DFT results

## ZnCl2 (I-42d), (110) surface, 8.3 Å film
HSE06@PBE results
calculated minimum direct band gap: 5.188 eV